DFT results

Within SevenNet-0 (machine-learned potential), In₂BaSiGe (space group I4mm) (remark: without LO-TO splitting) is found to have a highest optical phonon frequency at Γ of 204 cm^-1.